DFT results

| formula | symmetry | system | functional | remark | number of unpaired electrons (q = 0) | number of unpaired electrons (q = -1) |
|---|---|---|---|---|---|---|
| rhombohedral ZnInGaO4 (zinc indium gallium oxide) | R3m | F interstitial | DFT (r2SCAN) | a lower state may be missing | 1 | 0.0 |